DFT results

BiY6As2P3 (C2/m, no. 12) by DFT (r2SCAN) → quadrupole coupling size (As) 5.41 MHz, highest NQR line (As) 2.71 MHz
ordered K0.5Na0.5MgSb (P4mm, no. 99) by r2SCAN+rVV10 → electron mass (in the ab plane) 0.68 m_e, electron mass (along c) 0.40 m_e
CuSrBaGeSi2 (Fmmm, no. 69) by DFT (r2SCAN) → states at the Fermi level 0.16 per eV per atom
barium monoselenide (R3m, no. 160) by r2SCAN+rVV10 → hole mass (in the ab plane) 1.5 m_e, hole mass (along c) 0.29 m_e
GaV2 (Cmcm, no. 63) by DFT (r2SCAN) → elastic constant (C44) 120 GPa, elastic constant (C55) 146 GPa, elastic constant (C66) 82.1 GPa
barium manganese trioxide (P-6m2, no. 187) by r2SCAN+U → nearest neighbours (Mn–O) 1.89 Å, nearest neighbours (Ba–O) 2.83 Å
ordered GeTe0.8Se0.2 (C2/m, no. 12) by r2SCAN+rVV10 → field gradient Vzz (Se) -2.83 ×10²¹ V/m², field gradient's asymmetry (Se) 0.60
C12H32Br2CoO10 (P-1, no. 2) by r2SCAN+rVV10 → electrons per atom (filled shells, O 2p) 4.5, band centre from the valence band top (filled shells, O 2p) -5.30 eV, electrons per atom (filled shells, Br 4p) 5.7, band centre from the valence band top (filled shells, Br 4p) -1.84 eV
RuTlBrCl6 (P1, no. 1) by r2SCAN+rVV10 → net moment 0.00 μB/atom
Na2PbRu3O8 (R3m) by hybrid DFT (HSE06) → computed least direct gap 1.24 eV
Zn2SnTa2O8 (C2/c) by DFT (r2SCAN) → distance to the next valence band 0.07 eV
ScZrSn (P4/nmm) by DFT (r2SCAN) → volume 23.8 Å³/atom
C13H17NO4 (P-1, no. 2) by r2SCAN+rVV10 → mean Bader charge (C) 0.34 e, mean Bader charge (H) 0.10 e, mean Bader charge (O) -1.23 e, mean Bader charge (N) -1.28 e
Ti5S4 (I4/m) by DFT (r2SCAN) → unscreened plasma energy of free electrons 2.35 eV, least unscreened plasma energy over polarisations 2.24 eV, lowest plasmon 21.24 eV, plasmonic quality −ε1/ε2 at 633 nm 0.05, sunlight absorbed by an opaque piece 45 %, daylight through a 10 nm film 32 %
Mn3Li2F8 (P-1, no. 2) by r2SCAN+U shifted to the HSE06 gap → onset of direct absorption at 1 per μm 6.16 eV, computed onset above band gap 1.14 eV, onset of direct absorption at 10 per μm 8.04 eV, direct absorption at 589 nm 0.00 per μm, efficiency of an ideal solar cell 0.5 μm thick by direct absorption 0.0 %
V4InGeC2 (P-6m2) by DFT (r2SCAN) → volume 12.5 Å³/atom
PdTeSe (P2_1/m, no. 11) by DFT (r2SCAN) → field gradient Vzz (Te) 17.7 ×10²¹ V/m², field gradient's asymmetry (Te) 0.26, field gradient Vzz (Se) 10.1 ×10²¹ V/m², field gradient's asymmetry (Se) 0.41
Cs2LiLaF6 (Fm-3m) by DFT (r2SCAN) → nearest neighbours (Li–F) 2.16 Å, nearest neighbours (La–F) 2.33 Å, nearest neighbours (Cs–F) 3.17 Å
CdSiN2 (I-42d, no. 122) by DFT (r2SCAN) → mean electron mass 0.33 m_e
manganese silicide (P2_1/c, no. 14) by DFT (r2SCAN) → magnetisation 0.96 T, spin polarisation at Fermi level -72 %; vs lab value: MnSi (B20, P213): saturation magnetisation = 0.205 T (bulk)
C22H24Cl2Cu2F2N4O12 (P-1, no. 2) by hybrid DFT (HSE06) → sizes of the largest moments within atomic spheres (Cu) 0.69 μB
NpLi8O6 (R-3, no. 148) by r2SCAN+U → field gradient Vzz (O) -1.32 ×10²¹ V/m², field gradient's asymmetry (O) 0.44, quadrupole coupling size (O) 0.814 MHz, highest NQR line (O) 0.236 MHz
PbBiO2I (Cmcm) by DFT (r2SCAN) → mean Bader charge (Pb) 1.32 e, mean Bader charge (Bi) 1.82 e, mean Bader charge (O) -1.24 e, mean Bader charge (I) -0.65 e
SrTl2P2O6 (C2/m, no. 12) by DFT (r2SCAN) → energy of formation -2.24 eV/atom